First-principles data

Formula	Symmetry	System	Method	Remark	Result
CSi	F4̄3m	N on C's site at the Si core of the 30° Shockley partial, Burgers vector 1/6⟨112⟩, line along ⟨110⟩, glide plane (111), core structure: glide set, with its core atoms paired along the line, one defect per 12.3 Å of line	HSE06 on r2SCAN geometries	the same calculation in r2SCAN missed its lab check in Si	defect–dislocation interaction energy, attraction counted as positive, Fermi energy 0.77 eV above the valence band edge 0.28 eV; defect–dislocation interaction energy, attraction counted as positive, Fermi energy 2.23 eV above the valence band edge 0.28 eV
Si	Fd3̄m	interstitial Zr at the 90° Shockley partial, Burgers vector 1/6⟨112⟩, line along ⟨110⟩, glide plane (111), core structure: glide set, with the single-period reconstruction, one defect per 15.4 Å of line	r2SCAN	this method missed its lab check; the clean core has a lower form, which was corrected for	binding energy to the dislocation in charge state +1 (positive = attractive) 1.26 eV; binding energy to the dislocation in charge state 0 (positive = attractive) 1.54 eV